Simulation summary

Bi<sub>2</sub>BrCl<sub>2</sub>I<sub>3</sub>, 2D slab by LAK (remark: doubtful) → E<sub>vac</sub> − E<sub>CBM</sub> 3.8 eV
monoclinic ZnSiS<sub>3</sub>(010) surface (Cc, No. 9), d<sub>slab</sub> = 11.1 Å by PBEsol → E<sub>vac</sub> − E<sub>CBM</sub> 4.3 eV
GaAl2P3 (P3m1), (11-20) surface, 7.8 Å film by AM05 → E<sub>vac</sub> − E<sub>CBM</sub> 4.1 eV
corundum-type gallium sesquioxide(0001) surface, d<sub>slab</sub> = 4.5 Å by PBE0@PBE → E<sub>vac</sub> − E<sub>CBM</sub> 3.2 eV [experimental value: Ga2O3 (C2/m): electron affinity = 4 eV]
tetragonal AgCuO(100) surface (P4<sub>3</sub>22, No. 95), d<sub>slab</sub> = 4.4 Å by optB88-vdW → E<sub>vac</sub> − E<sub>CBM</sub> 5.1 eV
trigonal CdZnSe<sub>2</sub>(11-20) surface (P3m1, No. 156), d<sub>slab</sub> = 8.3 Å by PBEsol → E<sub>vac</sub> − E<sub>CBM</sub> 4.1 eV
antifluorite dimagnesium germanide(111) surface, d<sub>slab</sub> = 7.4 Å by HSE06@PBE → E<sub>vac</sub> − E<sub>CBM</sub> 2.5 eV
beta-MgCl2 (P-3m1), sheet, 3 layers by HSE06@PBE → E<sub>vac</sub> − E<sub>CBM</sub> 2.0 eV
Al2CS (R3m), (11-20) surface, 13.8 Å film by LDA → E<sub>vac</sub> − E<sub>CBM</sub> 4.2 eV
orthorhombic ZrSnSe<sub>4</sub>(110) surface (Imma, No. 74), d<sub>slab</sub> = 8.2 Å by PBE → E<sub>vac</sub> − E<sub>CBM</sub> 5.5 eV
orthorhombic PbSnSTe(100) surface (Pmmn, No. 59), d<sub>slab</sub> = 8.7 Å by r2SCAN → E<sub>vac</sub> − E<sub>CBM</sub> 3.6 eV
alpha-plumbous fluoride(010) surface (Pnma, No. 62), d<sub>slab</sub> = 7.7 Å by LAK → E<sub>vac</sub> − E<sub>CBM</sub> 2.0 eV